With r²SCAN+rVV10, we obtain for a freestanding (001)-oriented HfO2 thin film 6 cation layers thick, cut from the ferroelectric orthorhombic Pca2_1 phase (polar axis c, with 2 × (O added as a peroxide) on each face per 26 Å² cell, faces named by its polarization as cut) (remark: not checked against measurements; the film left that phase as it relaxed, and what it became depends on the search; rough, as the bare film leaves this phase) an adsorption energy per O atom as peroxide, relative to the bare film and O2 (negative if favorable) of 0.261 eV.
With HSE06 band edges on the r²SCAN+rVV10 line-up, we obtain for a shorted parallel-plate capacitor made of (0001)-oriented WZ Al0.75Y0.25N and (111)-oriented, silicon-terminated NiSi2 electrodes (8 cation planes thick, ordered alloy with zigzag chains of the rarer cation, fluorite-type NiSi2 strained to fit the film, abrupt single-domain model) (remark: this method missed its lab check) an electron barrier height for polarization directed away from the interface of 1.65 eV, a φBn at the interface where P points from the film into the electrode of 1.29 eV, a hole SBH at the interface on the tail side of the polarization vector of 2.37 eV and a hole barrier Φh at the interface with positive bound polarization charge of 2.73 eV.